crystal	space group	case	method	remark	result	experimental value
Bi<sub>2</sub>SnO<sub>5</sub>	No. 36	-	DFT-r2SCAN	-	cell volume per atom 15.9 Å^3/atom	-
CsVCl<sub>6</sub>	No. 216	-	SCAN	doubtful	hole conductivity effective mass (directional harmonic mean) 2.291 m0	-
In<sub>4</sub>GaB<sub>2</sub>Sb<sub>7</sub>	No. 44	-	HSEsol	-	calculated bandgap energy 0.00 eV	-
Kr	No. 225	external pressure of 2 GPa	rVV10	-	calculated bandgap energy 6.97 eV	Kr (solid) at ambient pressure: band gap 11.6 eV (ionization to conduction band bottom)
TaFePd<sub>4</sub>	No. 65	-	DFT-r2SCAN	doubtful: it includes the strain energy of another functional's geometry	formation energy per atom -0.29 eV atom⁻¹	-
Li<sub>3</sub>MgRu<sub>4</sub>Zn<sub>4</sub>	No. 8	-	DFT-HSE06	-	electronic density of states near the Fermi level (within about 0.4 eV) 0.315 states/eV per atom	-
4H-SnS<sub>2</sub>	-	-	DFT (LDA)	-	cell volume per atom 21.7 Å^3/atom	-
CrPd<sub>6</sub>Au<sub>2</sub>	No. 12	-	DFT-PBEsol	not the ground state	net magnetic moment μ 0.36 μB per atom	-
WPt<sub>4</sub>Ir<sub>3</sub>	No. 139	-	DFT-r2SCAN	-	electronic density of states near the Fermi level (within about 0.2 eV) 0.970 states/eV per atom	-
LaCoGaSi	No. 63	-	MACE-MPA-0 (machine-learned potential)	-	cell volume per atom 19.2 Å^3/atom	-
TiReFe<sub>4</sub>	No. 216	in the TiMnFe<sub>4</sub> lattice	DFT-PBEsol	-	net magnetic moment μ 0.75 μB per atom	-
MgLu<sub>2</sub>SiSe<sub>6</sub>	No. 148	-	DFT-r2SCAN	-	density ρ 6.051 g cm⁻³; mean nearest-neighbor separation 2.583 Å; lattice parameter a 6.840 Å; c-axis lattice parameter 17.80 Å; ⟨d⟩ from the Lu site to its 6 NNs 2.806 Å	-
Ti<sub>3</sub>MoAl<sub>2</sub>	No. 65	-	DFT-r2SCAN	-	formation energy per atom -0.42 eV atom⁻¹	-
FeNi<sub>5</sub>	No. 65	under uniaxial strain of +1.5% in the [001] direction	DFT-PBEsol	-	maximum first-shell Fe–neighbour separation r<sub>max</sub> 2.476 Å; mean ε<sub>trans</sub> -0.524 %	-
In8Ge3	C2/m	-	DFT-r2SCAN	doubtful: the k-mesh, or the interpolation on it, may be too coarse	formation energy per atom 0.17 eV atom⁻¹	-
PbHgZnTe3	I4mm	-	PET-MAD-S 1.6 (machine-learned potential)	-	softest optical mode frequency at q = 0 (negative if unstable) -95.41 cm⁻¹	-
In<sub>4</sub>Al<sub>3</sub>P<sub>5</sub>As<sub>2</sub>	No. 160	-	DFT-r2SCAN	-	cell volume per atom 24.1 Å^3/atom	-
ordered Mg<sub>3</sub>PdAl<sub>0.5</sub>Ga<sub>0.5</sub>	No. 25	under uniaxial strain of +0.5% in the [010] direction	DFT-HSE06	doubtful	E(ε) − E(0) 0.079 meV per atom	-
Mo<sub>4</sub>Ru<sub>5</sub>Al	No. 123	-	DFT-PBEsol	-	electronic density of states near the Fermi level (within about 0.2 eV) 0.960 states/eV per atom	-
Nb<sub>2</sub>NiBi	No. 11	-	DFT-HSE06	-	softest optical mode frequency at q = 0 (negative if unstable) 51.72 cm⁻¹	-
Y2SiCrO8	I-4	-	mTASK	-	calculated E<sub>g</sub>^dir 1.217 eV	-
KBe<sub>2</sub>BO<sub>3</sub>Br<sub>2</sub>	No. 155	-	SCAN	doubtful: it includes the strain energy of another functional's geometry	formation energy per atom -2.50 eV atom⁻¹	-
Pb<sub>3</sub>GeSe<sub>4</sub>	No. 6	chemically ordered, P1	r2SCAN+rVV10	-	density ρ 7.015 g cm⁻³; mean nearest-neighbor separation 2.698 Å; lattice parameter a 7.036 Å; unit-cell parameter b 4.039 Å; c-axis lattice parameter 8.730 Å; ∠(a, c) of the conventional cell 105.4 °	-
ordered Mg<sub>0.5</sub>Zn<sub>0.5</sub>ZrPt<sub>2</sub>	No. 160	R3m chemical order, 25% hetero-pairs	HSEsol	-	calculated bandgap energy 0.00 eV	-
Sc<sub>2</sub>Co<sub>3</sub>Al	No. 194	-	WC	doubtful: it includes the strain energy of another functional's geometry	formation energy per atom -0.47 eV atom⁻¹	-
ordered CdSe<sub>0.5</sub>Te<sub>0.5</sub>	No. 156	-	DFT (LDA)	-	VRH shear modulus G 14.70 GPa; isotropic Young's modulus in the Voigt–Reuss–Hill (VRH) scheme 40.13 GPa; structural energy difference relative to the Pmn21 form 11.68 meV per atom; Poisson's ratio ν<sub>H</sub> in the Hill approximation 0.365; v<sub>L</sub> (polycrystal) 3.428 km/s; transverse acoustic velocity v<sub>T</sub> in polycrystalline form 1.582 km/s	-
Ti<sub>2</sub>Mo<sub>2</sub>C<sub>3</sub>	No. 166	-	PET-OMat-S (machine-learned potential)	-	VRH shear modulus G 65.80 GPa; isotropic Young's modulus in the Voigt–Reuss–Hill (VRH) scheme 177.2 GPa; elastic stiffness constant C<sub>11</sub> 380.9 GPa; elastic stiffness constant C<sub>12</sub> 159.6 GPa; elastic stiffness constant C<sub>13</sub> 129.2 GPa; elastic stiffness constant C<sub>33</sub> 218.3 GPa	-
LaAuSTe	R-3m	-	rev-vdW-DF2	-	cell volume per atom 28.4 Å^3/atom	-
Ba<sub>2</sub>Cu<sub>2</sub>BiAs	No. 187	external pressure of 0.5 GPa	DFT-r2SCAN	-	cell volume per atom 27.7 Å^3/atom	-
P<sub>2</sub>Se<sub>3</sub>	No. 164	-	r2SCAN+D3(BJ)	-	VRH shear modulus G 24.34 GPa; isotropic Young's modulus in the Voigt–Reuss–Hill (VRH) scheme 61.57 GPa; elastic stiffness constant C<sub>11</sub> 135.4 GPa; elastic stiffness constant C<sub>12</sub> 35.44 GPa; elastic stiffness constant C<sub>13</sub> 14.28 GPa	-
ordered Cs<sub>0.5</sub>K<sub>1.5</sub>S	No. 69	-	PBE0	doubtful: it includes the strain energy of another functional's geometry	relative energy vs. P-4m2 ordering -1.661 meV per atom	-
KNaUCl6	Cm	-	N12-SX	-	calculated bandgap energy 3.08 eV	-